First-principles data

Crystal	Space group	Case	Functional	Calculated smallest direct gap [eV]
HfZrMo4O16	C2/m	+3% uniaxial strain along [100], other dimensions held	HSE06	4.408